First-principles data

r2SCAN on r2SCAN+rVV10 geometries predicts that a C atom (in C6H18N3Sn; bonded to 3 H and N; C-N 1.47 Å; one of 5 alike) of the adsorbed product of the step Sn(NMe2)4 → Sn(NMe2)3* + NMe2* on clean (-111)-oriented monoclinic HfO2 surface (at a coverage of 0.76/nm²) (remark: the product may have lower forms) has an initial-state Bader charge of C (no core hole) of 0.29 e, a q_Bader(C) with the core hole (hole charge included) of -0.79 e, a Bader electrons gained by the adsorbate upon core-hole creation (overestimates the charge transfer) of 0.15 and a max–min spread in initial-state C 1s chemical shifts among like atoms of 0.17 eV.